Calculated properties

1. triclinic Te₂O₃F₂ in P1̄, #2: r²SCAN+D4 compression modulus 30 GPa
2. orthorhombic TlAgTe in Pnma, #62: DD-r²SCANH with spin-orbit coupling calculated electronic band gap 0.89 eV